DFT results

a freestanding (011)-oriented HfO2 thin film 8 cation layers thick, cut from the ferroelectric orthorhombic Pca2_1 phase (polar axis ∥ c, H2O adsorbed on both sides (4 per side per 37 Å² cell), the positive side losing 1 H⁺ per cell to the negative side) was studied in r2SCAN+rVV10 (remark: not checked against measurements), where its mean M–(μ_3-O) bond distance on the face with negative bound charge equals 2.10 Å, its mean Bader charge qB of oxygen with 3 cation neighbours at the negatively polarised face equals -1.31 e, its avg. OH–cation bond length (OH bound to 1 cation, negative polar face) equals 2.13 Å, its mean Bader charge of OH ligands bound to 1 cation on the face at the negative end of the polarization equals -0.68 e, its average cation–OH bond length for 2-fold coordinated OH on the negative polar surface equals 2.19 Å and its mean net charge from Bader analysis of OH with 2 cation neighbours on the polarisation's negative face equals -0.70 e.